Within r2SCAN+rVV10, melt-quenched amorphous Si26.5Zn10.3O63.2 (remark: a learned potential made the glass) is found to have a harmonic heat capacity (100 K) of 0.261 J/(g K), a harmonic heat capacity (150 K) of 0.389 J/(g K), a harmonic heat capacity (200 K) of 0.494 J/(g K), a harmonic heat capacity (250 K) of 0.580 J/(g K), a harmonic heat capacity (300 K) of 0.651 J/(g K) and a harmonic heat capacity (400 K) of 0.757 J/(g K).